Simulation summary

[DFT-r2SCAN] InB5P6 (R3): directionally averaged hole effective mass (harmonic mean) = 0.339 m₀
[DFT-PBEsol] Al2BaPo4 (I422): directionally averaged hole effective mass (harmonic mean) = 0.196 m₀
[WC] La2Cs2SSe3 (P3m1): directionally averaged hole effective mass (harmonic mean) = 0.850 m₀
[HISS] Ga3AlY4O12 (P-1) (remark: doubtful): directionally averaged hole effective mass (harmonic mean) = 2.677 m₀
[DFT (LDA)] K2AlInO4 (P2/m) (remark: doubtful): directionally averaged hole effective mass (harmonic mean) = 1.268 m₀
[r2SCAN+SOC] B5N3PAs (Imm2) (remark: doubtful): directionally averaged hole effective mass (harmonic mean) = 0.285 m₀
[optB88-vdW] WCaSe2O2 (I41) (remark: doubtful): directionally averaged hole effective mass (harmonic mean) = 1.417 m₀
[DFT-PBEsol] Ga2Si2S3O3 (P1): directionally averaged hole effective mass (harmonic mean) = 1.265 m₀, Hill-averaged shear modulus G_H = 28.24 GPa, polycrystalline Young's modulus (Hill) = 71.86 GPa, Poisson's ratio from the Hill-averaged bulk and shear moduli = 0.272, isotropic aggregate V_P = 5.040 km s⁻¹
[LAK] CdBe3S2Se2 (R3m): directionally averaged hole effective mass (harmonic mean) = 0.566 m₀
[vdW-DF3-opt2] Sc3NaK2Se6 (Cm) (remark: doubtful): directionally averaged hole effective mass (harmonic mean) = 0.450 m₀
[r2SCAN+D3(BJ)] C2BiSbO6 (R3m) (remark: doubtful): directionally averaged hole effective mass (harmonic mean) = 0.598 m₀
[LDA+U] ZrK2TeO6 (Fm-3m) (remark: doubtful): directionally averaged hole effective mass (harmonic mean) = 1.380 m₀